First-principles data

With r2SCAN+rVV10, we obtain for a single Ti atom adsorbed on Ru(0001) at a biaxial strain of −3% (remark: not checked against measurements) a lowest hopping diffusion barrier of 0.370 eV.

With rev-vdW-DF2, we obtain for one Ga atom adsorbed on bare NiSi(010) (Pnma, b < a and b < c) (remark: the same calculation in r2SCAN+rVV10 missed its lab check on barriers; probably depends on the cell's size; the thin slab distorts; the surface is metastable, as it has a lower form) a lowest hopping diffusion barrier of 0.502 eV and a second-lowest directional hopping barrier for surface diffusion of 0.780 eV.

Calculations on one In atom on an otherwise adsorbate-free monoclinic ZrO$_{2}$($\bar{1}$11) slab with r2SCAN+rVV10 (remark: this method missed its lab check on barriers) yield a lowest hopping diffusion barrier of 0.376 eV and a second-lowest directional hopping barrier for surface diffusion of 0.456 eV.

With rev-vdW-DF2, we obtain for an isolated Rh atom on 2×1-reconstructed Si(100) with each dimer atom capped by one H (remark: the same calculation in r2SCAN+rVV10 missed its lab check on barriers; the adatom is metastable, as it's lower once it enters or rearranges the surface; it may sink or react before it hops; it lies within the top layers, so is no ordinary adatom; relaxed in another spin state, of nearly the same energy) a lowest hopping diffusion barrier of 0.688 eV.

Calculations on a single Nb adatom on bare NiAl(110) with RPBE (remark: the same calculation in r2SCAN+rVV10 missed its lab check on barriers) yield a lowest hopping diffusion barrier of 0.556 eV and a second-lowest directional hopping barrier for surface diffusion of 0.717 eV.

Calculations on an iridium adatom on zirconium (0001) with PBEsol (remark: the same calculation in r2SCAN+rVV10 missed its lab check on barriers; the adatom is metastable, as it's lower once it enters or rearranges the surface) yield a lowest hopping diffusion barrier of 0.457 eV.

Calculations on a single Sb adatom on bare β-Si3N4(0001) with PBEsol (remark: the same calculation in r2SCAN+rVV10 missed its lab check on barriers; the surface is metastable, as it has a lower form) yield a lowest hopping diffusion barrier of 1.582 eV.

With r2SCAN+rVV10, we obtain for a single Ru atom adsorbed on a pseudomorphic Cu bilayer on Pt(111) (remark: not checked against measurements; the search for paths was incomplete; the adatom is metastable, as it's lower once it enters or rearranges the surface; it may sink or react before it hops; a saddle lies slightly off the traced path; the adatom is partly embedded, or the surface buckles under it; functionals disagree on its spin; the slab's magnetism may be an artefact; the added element's arrangement is assumed) a lowest hopping diffusion barrier of 0.222 eV, a second-lowest directional hopping barrier for surface diffusion of 0.222 eV and an exchange-mechanism migration barrier of the adatom at the surface of 0.070 eV.

Calculations on a single adatom of Cl on a one-layer-thick MoSe$_{2}$ sheet with HSE06//r2SCAN+rVV10 (remark: the same calculation in r2SCAN+rVV10 missed its lab check on barriers) yield a lowest hopping diffusion barrier of 0.301 eV.

With r2SCAN+rVV10, we obtain for an adsorbed Rh monomer on ML 1T-PtSe$_{2}$ (remark: this method missed its lab check on barriers) a lowest hopping diffusion barrier of 0.549 eV.

Calculations on an isolated Mn adatom on Mo(110) under 3% biaxial tensile strain with RPBE (remark: not checked against measurements) yield a lowest hopping diffusion barrier of 0.250 eV.

With r2SCAN+rVV10, we obtain for a magnesium adatom on tantalum (100) (remark: this method missed its lab check on barriers) a lowest hopping diffusion barrier of 0.506 eV.